First-principles data

crystal & space group & system & method & remark & result \\
\hline
InSbSe & Pm & (101) surface & r²SCAN+rVV10 & may be polar & surface energy 0.42 J/m² \\
orthorhombic NaSrFeF$_6$ & #19 & - & r²SCAN+U & - & density 3.60 g/cm³; energy above competing phases 1 meV/atom \\